DFT results

Pb (001)/Mo$_{2}$C (110) (ζ-Fe2N type) interface | r2SCAN+rVV10 | work of separation 2.15 J m-2 | work of adhesion (limited to the metal's work of cohesion) 0.933 J m-2 | θ$_{c}$ 0 deg | interlayer distance at the interface 1.78 Å
cubic Ca$_{3}$SnO (100)/monoclinic Ag$_{2}$SiS$_{3}$ (001) | r2SCAN+rVV10 with HSE06 band edges | valence band offset ΔE$_{v}$ (positive if lower in Ag$_{2}$SiS$_{3}$) 3.31 eV | conduction band offset ΔE$_{c}$ (positive if lower in Ag$_{2}$SiS$_{3}$) 1.04 eV
fluorite CaF$_{2}$ (110)/pyrochlore Ca$_{2}$Ta$_{2}$O$_{7}$ (110) stack | r2SCAN+rVV10 | work of separation 1.03 J m-2 | shortest interatomic distance across the interface 2.10 Å | potential step due to the interface dipole -0.966 eV
tetragonal CsAuCl$_{3}$ (100)/monoclinic Ca$_{3}$V$_{2}$O$_{8}$ (100) | r2SCAN+rVV10 with HSE06 band edges | valence band offset ΔE$_{v}$ (positive if lower in Ca$_{3}$V$_{2}$O$_{8}$) 0.888 eV | conduction band offset ΔE$_{c}$ (positive if lower in Ca$_{3}$V$_{2}$O$_{8}$) -3.27 eV
orthorhombic Cu$_{2}$GeTe$_{3}$ (010)/monoclinic HfSe$_{3}$ (001) stack | r2SCAN+rVV10 (remark: this method failed a lab check: work of separation) | work of separation 0.227 J m-2
Pt (111)/Mg-ended KMgF$_{3}$ (001) (cubic perovskite type) interface | r2SCAN+rVV10 (remark: this method failed a lab check: a work of adhesion's change between two substrates) | work of separation 0.580 J m-2 | work of adhesion (limited to the metal's work of cohesion) 0.577 J m-2 | θ$_{c}$ 137 deg
PtSi on BP(110) | DFT (r2SCAN) | γ$_{int}$ 1.48 J m-2
rock-salt NaI (110)/orthorhombic TlI (001) | r2SCAN+rVV10 with HSE06 band edges | valence band offset ΔE$_{v}$ (positive if lower in TlI) -0.561 eV | conduction band offset ΔE$_{c}$ (positive if lower in TlI) 1.66 eV
fluorite CaF$_{2}$ (111)/4H-CdBr$_{2}$ (0001) [4H polytype] stack, coincidence cell 2 | r2SCAN+rVV10 | work of separation 0.189 J m-2 | shortest interatomic distance across the interface 3.06 Å | potential step due to the interface dipole 0.143 eV
GaSb/Hg$_{0.125}$Mg$_{0.875}$Se heterojunction, (110) orientation, at the in-plane lattice constant of GaSb | HSE06 + spin-orbit coupling (remark: this method failed a lab check: barrier for electrons) | conduction band offset ΔE$_{c}$ (positive if lower in GaSb) -0.217 eV
P-4m2 AlInAs2(112) [zincblende (110)] on Fd-3m MgAl2O4(110) | r2SCAN+rVV10 | work of separation 1.39 J m-2 | shortest interatomic distance across the interface 1.80 Å | potential step due to the interface dipole 1.11 eV
monoclinic TaAs$_{2}$ (100)/orthorhombic YF$_{3}$ (101) | r2SCAN+rVV10 with HSE06 band edges (remark: this method failed a lab check: a barrier's change between two metals on one substrate) | n-type Schottky barrier 4.06 eV | p-type Schottky barrier 6.25 eV
I4/mmm Sr2TiO4(001) on Fm-3m PbS(100) | r2SCAN+rVV10 with HSE06 band edges | valence band offset ΔE$_{v}$ (positive if lower in PbS) -1.59 eV | conduction band offset ΔE$_{c}$ (positive if lower in PbS) 1.50 eV
orthorhombic SrRuO$_{3}$ (010)/scheelite-type SrZnF$_{4}$ (001) | r2SCAN+rVV10 with HSE06 band edges (remark: this method failed a lab check: a barrier's change between two metals on one substrate) | n-type Schottky barrier 2.44 eV | p-type Schottky barrier 5.22 eV
TaN (10$\bar{1}$0) (P$\bar{6}$m2)/hexagonal NbN (10$\bar{1}$0) stack | r2SCAN+rVV10 | shortest interatomic distance across the interface 2.22 Å | work function difference (TaN minus NbN) -0.191 eV
Ca$_{2}$Ga$_{2}$Se$_{2}$S$_{3}$ (Pbca, No. 61) | DFT (r2SCAN) | ρ 3.53 g/cm³ | ΔE vs. competing phases 111 meV atom⁻¹ | cohesion energy 4.05 eV atom⁻¹
I-42d CuGaS2(110) on P42/nmc ZrO2(100) | r2SCAN+rVV10 with HSE06 band edges | valence band offset ΔE$_{v}$ (positive if lower in ZrO$_{2}$) 3.38 eV | conduction band offset ΔE$_{c}$ (positive if lower in ZrO$_{2}$) -0.131 eV
Ag (111)/SiO$_{2}$ (110) (rutile structure) interface | r2SCAN+rVV10 (remark: this method failed a lab check: a work of adhesion's change between two substrates) | work of separation 0.690 J m-2 | work of adhesion (limited to the metal's work of cohesion) 0.694 J m-2 | θ$_{c}$ 116 deg [expt.: Ag on SiO2: work of adhesion 0.174 J/m² (1373 K, liquid metal, in He-5%H2, sessile drop)]
rhombohedral Sb$_{2}$Te$_{3}$ (0001)/orthorhombic Y$_{3}$TaO$_{7}$ (110) | r2SCAN+rVV10 with HSE06 band edges | valence band offset ΔE$_{v}$ (positive if lower in Y$_{3}$TaO$_{7}$) 2.92 eV | conduction band offset ΔE$_{c}$ (positive if lower in Y$_{3}$TaO$_{7}$) -1.93 eV
Pd$_{3}$Te$_{2}$ (Cmcm, No. 63) | r2SCAN+rVV10 | volume per atom 19.5 Å3/atom
rhombohedral LaCuO$_{3}$ (11$\bar{2}$0)/cubic TiN (100) stack | r2SCAN+rVV10 | work of separation 4.03 J m-2 | shortest interatomic distance across the interface 1.74 Å | work function difference (LaCuO$_{3}$ minus TiN) 3.39 eV
CsCl-type NdHg (100)/brownmillerite Ba$_{2}$In$_{2}$O$_{5}$ (100) | r2SCAN+rVV10 with HSE06 band edges (remark: this method failed a lab check: a barrier's change between two metals on one substrate; 4f levels left out) | n-type Schottky barrier -0.239 eV | p-type Schottky barrier 2.42 eV
vertical WSeTe/SnS heterostructure of monolayers | r2SCAN+rVV10 with HSE06 band edges (remark: this method failed a lab check: barrier for holes) | valence band offset ΔE$_{v}$ (positive if lower in WSeTe) -0.383 eV
tetragonal CoPt (001)/monoclinic YTaO$_{4}$ (001) stack | r2SCAN+rVV10 | shortest interatomic distance across the interface 1.98 Å | potential step due to the interface dipole 0.120 eV